ordered W₀.₂₅Mo₀.₇₅N (space group P3̄m1, no. 164) by LAK => DOS within ~0.4 eV of E_F 0.361 states/eV per atom
CSi₅ (space group C2/m, no. 12) by GFN1-xTB (tight binding) => DOS within ~0.4 eV of E_F 0.148 states/eV per atom
MnCoB₄ (space group Pmm2, no. 25) by DFT-PBE => DOS within ~0.4 eV of E_F 0.303 states/eV per atom
hexagonal Pd₂Ge by DFT-PBEsol => DOS within ~0.4 eV of E_F 0.229 states/eV per atom
WC-type TaN by DFT-r2SCAN => DOS within ~0.4 eV of E_F 0.040 states/eV per atom
NbW₂MoSe₈ (space group Pmm2, no. 25), phosphorus at the selenium position (PSe) (site 1 of 4), substituted fraction x = 1/16 by GFN1-xTB (tight binding) => DOS within ~0.4 eV of E_F 0.503 states/eV per atom
C1b MnPtSb, zinc at the platinum position (ZnPt), x_Zn = 12.5% by DFT-PBEsol (remark: doubtful: the average over energy may be far from the value at the Fermi level itself, and can even change the other way) => DOS within ~0.4 eV of E_F 0.281 states/eV per atom, spin polarisation of the electronic states near the Fermi level 55.11 %
InBTeF₄ (space group F4̄3m, no. 216), neutral tellurium-on-indium antisite defect (TeIn), calculated in a cell of 28 atoms by PW91 (remark: doubtful: the average over energy may be far from the value at the Fermi level itself, and can even change the other way) => DOS within ~0.4 eV of E_F 0.204 states/eV per atom